DFT results

[r²SCAN] SiC (space group P63mc), C vacancy at the Si core of the basal 30° Shockley partial, 4H polytype, Burgers vector 1/3⟨1-100⟩, line along ⟨11-20⟩, glide plane (0001), core structure: glide set, with its core atoms paired along the line, one defect per 12.3 Å of line (remark: this method missed its lab check in Si): segregation energy from the bulk (charge state +2) to the dislocation core (charge state 0), Fermi level at mid-gap, sign chosen so that positive means attraction = 2.27 eV, defect–dislocation interaction energy at defect charge q = +2, with attraction counted as positive = 1.11 eV, defect–dislocation interaction energy at defect charge q = +1, with attraction counted as positive = 1.72 eV, defect–dislocation interaction energy at defect charge q = 0, with attraction counted as positive = 2.33 eV, defect–dislocation interaction energy at defect charge q = -1, with attraction counted as positive = 2.31 eV
[r²SCAN] amorphous In2O3, O atom (bonded to 4 In; 2.78 Å from the defect) at interstitial H (charge +1; as a hydroxyl; nearest metals In at 2.5 Å, In at 2.6 Å, In at 2.7 Å, In at 2.7 Å and In at 2.7 Å) (remark: such values missed their lab check; a learned potential made the glass): C_Q(¹⁷O) = -2.73 MHz, EFG tensor asymmetry = 0.71